Crystal  Space group  Theory  Remark  Mixing enthalpy with respect to Cmcm Sn2Te and Cmcm Ge2Te [meV per atom]
ordered Sn0.25Ge1.75Te  Cm, monoclinic  HSE06  doubtful: it includes the strain energy of another functional's geometry  25.10